DFT (PBEsol) run on AuIn [P4/mmm, #123] finished: lattice parameter a = 3.260 Å, length of lattice vector c = 3.749 Å, volumetric mass density = 13.00 g/cc, mean NN distance = 2.971 Å
rev-vdW-DF2 run on Hf3Te4 [R-3m] finished: volumetric mass density = 9.411 g/cc, mean NN distance = 2.886 Å, average Hf-site bond length (6 nearest neighbors) = 2.920 Å